Simulation summary

Nb at the Σ7 symmetric tilt grain boundary with [0001] tilt axis and (21$\bar{3}$0) boundary plane in hcp Ru, Γ = 1/0.61 atoms/nm² by RPBE (remark: the same calculation in r2SCAN missed its lab check) => E$_{seg}$ at the most favorable segregation site, relative to a substitutional site in bulk Ru (negative if bound) -1.05 eV